Formula & Symmetry & System & Method & Electron work function [eV] \\
\hline
BaMgSb & P4/nmm & (001) surface & r2SCAN meta-GGA & 2.75 \\
orthorhombic LaIr$_{2}$InN & Cmcm & (170) slab & r2SCAN meta-GGA & 3.32 \\
tetragonal PdAu & I4$_{1}$/amd & (111) slab & r2SCAN meta-GGA & 5.14 \\
In2Se & P-3m1 & (0001) surface & r2SCAN+rVV10 & 3.81 \\